We ran PBEsol on Mn hopping between interstitial positions in cubic Sc2O3 (space group #206) (path: the lowest for long-range travel, charge +3) (remark: a rival form or path lies close; the supercell may bias an open shell's anisotropy; not checked against measurements) and found that its lowest principal component of the activation elastic dipole tensor, transition state minus the orientation average of the ground state (positive if the crystal expands) is -4.0 eV, its intermediate principal value of the saddle-point elastic dipole tensor relative to the orientation-averaged ground state (positive = expansive) is 3.8 eV and its maximum eigenvalue of the elastic dipole difference P_saddle − ⟨Pgs⟩, with ⟨ ⟩ the average over orientations (positive = expansive) is 16.4 eV. When Na on Si's site in HfSiO4 (space group I41/amd) (with the pure elements as reservoirs) is calculated with HSE06 (remark: not checked against measurements), the energy of defect formation with the Fermi level at the gap centre is 8.50 eV, the favored charge state for the Fermi level at the gap center is -3 e, the formation energy at the VBM for charge state +3 is 7.29 eV, the formation energy at the VBM for charge state +2 is 8.39 eV, the formation energy at the VBM for charge state +1 is 9.65 eV and the formation energy at the VBM for charge state 0 is 11.43 eV. We ran r2SCAN on an O atom (bonded to 4 In; 3.51 Å from the defect) at an O vacancy with one H 3.4 Å away (charge -1; as H on metal; the missing O was bonded to 3 In and 1 Zn; the metals nearest to the vacant site are In at 1.7 Å, In at 2.0 Å, In at 2.4 Å, In at 2.5 Å and Zn at 3.7 Å) in a-InZnO (In:Zn = 5:1) (remark: not checked against measurements; a learned potential made the glass; the structure isn't a minimum in HSE06; it may ionize in a larger cell; metals trap two of the electrons, and in HSE06 such forms are almost never as stable as charge +1; without the cell's charged background, about 0.2 eV higher per unit of positive charge; with the core hole its sign may differ) and found that its O 1s binding energy shift without final-state effects, relative to the O average in the defect-free film is 0.32 eV and its O 1s binding energy shift without final-state effects, relative to the same atom in the absence of the defect is 0.37 eV. When an O atom (bonded to 3 In and 1 Ga; 3.70 Å from the defect) at an O vacancy holding two H (charge +2; as one H on metal and a hydroxyl; the missing O was bonded to 1 In and 2 Ga; nearest metals Ga at 2.0 Å, Ga at 2.1 Å, In at 2.4 Å, In at 3.0 Å and Ga at 3.7 Å) in a-InGaO (In:Ga = 2:1) is calculated with LAK on r2SCAN geometries (remark: such values missed their lab check; a learned potential made the glass), the ¹⁷O quadrupolar coupling constant C_Q is 1.83 MHz. When a pair made of substitutional Cl on the O site and substitutional La on the Al site in α-Al2O3 (charge 0, spin 1/2, about C1 symmetry, nucleus: O with 3 Al at 1.82 to 1.86 Å and 1 La at 2.17 Å, 2.17 Å from the atom with the most spin) is calculated with PBEsol on HSE06 geometries (remark: this charge is never the stable one), the ¹⁷O Fermi contact term is -64.8 MHz, the ¹⁷O dipolar hyperfine coupling T (A∥ = a_iso + 2T) is -3.26 MHz, the ¹⁷O nuclear quadrupole coupling e²Qq/h is 3.53 MHz and the Voronoi spin population of the atom is 0.044 electrons. We ran PBEsol + Kubo-Greenwood on molybdenum atoms randomly occupying rhodium lattice sites in Rh (space group #225) (concentration of 12.0 per 100 host sites, no thermal vibrations, isotropic average) and found that its residual resistivity ρ0 is 24.2 μΩ cm and its residual resistivity per unit defect concentration is 2.0 μΩ cm per % of sites. We ran PBEsol ΔSCF on r2SCAN+rVV10 geometries on a C atom (bonded to 3 H and Si; one of 3 alike) of intact adsorbed SiMe3(OH) on Ir(111)-(2×2) with 0.25 ML of O in fcc sites (adsorbed at an areal density of 0.98/nm²) (remark: its lab check passed, but had no case like this) and found that its C 1s core-level binding energy (CLBE, Fermi-level reference, aligned to one measured peak) is 283.72 eV. We ran r2SCAN+rVV10 on the ligand transfer F* + SiI(CH3)3 → I* + SiF(CH3)3, which hands I to a top Li atom (originally bonded to 5 F) on LiF (100) (1.18 nm² supercell) (remark: not checked against measurements) and found that its binding energy of the reactant on the surface before reaction (negative if bound) is -0.36 eV, its energy of the adsorbed product state with respect to the separated reactants is 0.08 eV and its energy change of reaction at infinite separation of reactants and products, using the lowest-energy form of the surface found is -0.05 eV. We ran rev-vdW-DF2 on CO adsorbed on clean tetragonal W2N(001) (β-Mo2N type) (coverage 0.68 × 10¹⁴ cm⁻², molecular state) (remark: the surface is metastable, as it has a lower form) and found that its shortest C-W bond length between adsorbate and surface is 2.02 Å. We ran r2SCAN + T-matrix and Boltzmann transport on substitutional Pb on the In site in zinc-blende InAs (space group #216) (defects of charge +1 at 1 × 10²⁰ cm⁻³, no scattering by free electrons or holes) (remark: this method missed its lab check on dopants that give free carriers; the defect's scattering is probably a little low; the host's gap nearly or wholly closes in this functional) and found that its average defect scattering rate of 0.5 THz phonons from the force-constant difference alone is 0.0049 ns⁻¹, its average defect scattering rate of 1 THz phonons from the force-constant difference alone is 0.16 ns⁻¹, its average defect scattering rate of 1.5 THz phonons from the force-constant difference alone is 9.4 ns⁻¹ and its average defect scattering rate of 2 THz phonons from the force-constant difference alone is 4.8 ns⁻¹. When surface reaction SiH3CH3* → CH3* + SiH3* over Si-terminated tetragonal WSi2(112) pre-covered by 8.0 Cl atoms per square nanometre (supercell area of 1.24 nm²) is calculated with rev-vdW-DF2 (remark: this method missed its lab check on clean surfaces' barriers; the layer has a lower arrangement that the search missed; the surface itself rearranges; counts from the reactant's rearranged layer; the top may be too high, as its layer is in a higher form than the reactant's; may include a further rebuilding of the surface; only an estimate, as no saddle converged), the energy of the activated complex relative to the reactant in the gas phase is 2.78 eV and the transition-state energy relative to that on the clean surface, both referenced to the gas phase is 1.89 eV. We ran r2SCAN on HSE06 geometries on substitutional Mn on the Si site in beta-SiC (3C polytype, charge -1, spin 2, about Cs symmetry, nucleus: C with 3 Si at 1.83 to 1.86 Å and 1 Mn at 2.01 Å, 2.01 Å from the atom with the most spin) and found that its Voronoi spin population of the atom is -0.018 electrons. We ran RPBE//r2SCAN+rVV10 on the ligand transfer F* + SiCl4 → Cl* + SiFCl3, which hands Cl to the added Zr atom (originally bonded to 6 F; already with 2 Cl in place of as many F) on β-ZrF4(100) with one added ZrF4 unit (1.54 nm² supercell) (remark: r2SCAN+rVV10 missed its lab check on barriers) and found that its reaction barrier with respect to the adsorbed reactant is 1.15 eV, its transition-state energy vs. reactants at infinite separation is 1.92 eV and its reverse activation energy from the adsorbed products is 0.59 eV. We ran HSE06 on r2SCAN geometries on an O atom (bonded to 3 In and 1 Zn; 3.59 Å from the defect) at an O vacancy (charge +2; the missing O was bonded to 2 In and 2 Zn; nearest metals In at 2.4 Å, In at 2.7 Å, Zn at 2.7 Å, Zn at 2.7 Å and Zn at 2.7 Å) in a-InZnO (In:Zn = 1:1) (remark: such values missed their lab check; a learned potential made the glass) and found that its ¹⁷O quadrupolar coupling constant C_Q is 1.15 MHz. When a surface Hf atom (bonded to 3 O and 3 F, and to S of the adsorbate; 2.7 Å below the adsorbate-free surface's top heavy atom) beside intact adsorbed EtSH on F-terminated amorphous HfO2 (6.7 F nm⁻²) (adsorbed at an areal density of 0.84/nm²) is calculated with HSE06 ΔSCF on r2SCAN+rVV10 geometries (remark: its lab check passed, but had no case like this; one small patch, and a learned potential made the glass; the surface is metastable, as it has a lower form; less sure for a transition metal in a compound), the ΔBE(Hf 4f7/2) vs. the substrate peak is 0.65 eV. We ran LDA on 6-layer MoS2 stacked AbA BcB AbA CaC BcB CaC from bottom to top (atomic planes listed from the bottom, A/B/C for anions and a/b/c for cations) (remark: not checked against measurements) and found that its average electrostatic potential at the atoms of layer 2 relative to those of layer 1 (layers numbered from the bottom) is -66.3 mV, its average electrostatic potential at the atoms of layer 3 relative to those of layer 2 (layers numbered from the bottom) is 80.6 mV, its average electrostatic potential at the atoms of layer 4 relative to those of layer 3 (layers numbered from the bottom) is 83.0 mV, its average electrostatic potential at the atoms of layer 5 relative to those of layer 4 (layers numbered from the bottom) is 81.5 mV and its average electrostatic potential at the atoms of layer 6 relative to those of layer 5 (layers numbered from the bottom) is -95.1 mV.